Calculated properties

At the rev-vdW-DF2 level, Co/Si-terminated CoSi2(110) with one Si atom 3.8 Å below the surface replaced by Hf shows a z(Hf) − z(top atoms of clean surface) of -3.67 angstrom, an off-center displacement of Hf of 0.13 angstrom, a minimum Hf–Co interatomic distance of 2.42 angstrom, a minimum Hf–Si interatomic distance of 2.74 angstrom, a Bader net atomic charge Q(Hf) of 1.38 e and a maximum atomic displacement d_max in the host of 0.24 angstrom.